DFT results

When BaZnSn4 (space group Cmcm, orthorhombic) is calculated with r2SCAN, the EFG tensor eigenvalue V_zz for Ba is -2.22 ×10²¹ V/m², the Ba-site field-gradient asymmetry parameter is 0.30, the magnitude of the Ba quadrupole coupling constant is 12.6 MHz, the highest ν_NQR(Ba) is 6.42 MHz, the EFG tensor eigenvalue V_zz for Zn is 1.77 ×10²¹ V/m² and the Zn-site field-gradient asymmetry parameter is 0.94.
We ran r2SCAN on Y2RuGa8 (space group P4/mmm, tetragonal) and found that its interband part of Im ε(ω) at a photon energy of 3 eV is 16 and its interband part of Im ε(ω) at a photon energy of 5 eV is 6.8.
We ran r2SCAN on TaRuRhGe (space group I-4m2) and found that its nearest-neighbour bond length d(Ru–Ge) is 2.71 Å, its nearest-neighbour bond length d(Ta–Rh) is 2.71 Å and its nearest-neighbour bond length d(Ta–Ru) is 2.71 Å.
We ran r2SCAN+rVV10 on ordered SnSe1.5S0.5 (space group Pmn21, orthorhombic) and found that its mean net atomic charge of Sn from Bader analysis is 1.45 e, its mean net atomic charge of Se from Bader analysis is -0.68 e and its mean net atomic charge of S from Bader analysis is -0.85 e.
When Tl9YTe6 (space group I4/m, tetragonal) is calculated with r2SCAN+rVV10, the nearest-neighbour bond length d(Y–Te) is 3.08 Å and the nearest-neighbour bond length d(Tl–Te) is 3.19 Å.
When LiIn5O8 (space group F-43m, cubic) is calculated with r2SCAN, the mean atomic volume is 13.2 Å3/atom.
When TlBi2O4Br (space group P4/mmm, tetragonal) is calculated with r2SCAN, the effective mass of holes in the a–b plane is 1.1 m0 and the hole effective mass along the c axis is 1.0 m0.
We ran r2SCAN on GeO (space group P212121, orthorhombic) and found that its elastic constant C11 is 55.4 GPa, its elastic constant C12 is 7.7 GPa, its elastic constant C13 is 13.2 GPa, its elastic constant C22 is 42.4 GPa, its elastic constant C23 is 31.8 GPa and its elastic constant C33 is 89.2 GPa.